DFT results

[DFT (r2SCAN)] Y2BC2H(111) surface (Pnma) (remark: may be polar): surface energy = 1.5 J/m2
[DFT-PBEsol] SmMoRuSi2 (I-4m2), (103) surface: surface energy = 1.8 J/m2
[DFT (r2SCAN)] Bi2Fe2O7(001) surface (Ima2) (remark: perhaps lowered by a distortion): surface energy = 0.7 J/m2
[DFT (r2SCAN)] MnCo3Ga8(100) surface (P4/mmm): surface energy = 1.2 J/m2
[DFT (r2SCAN)] Cs6BaCl8 (Fm-3m), (100) surface: surface energy = 0.1 J/m2
[DFT (r2SCAN)] FeAl3Si2 (Pbcn), (001) surface, no spin: surface energy = 1.4 J/m2
[DFT (r2SCAN)] Mg3Nb15Sn2 (P-4m2), (105) surface: surface energy = 2.0 J/m2
[DFT (r2SCAN)] NaSbO3 (Ima2), (011) surface: surface energy = 0.2 J/m2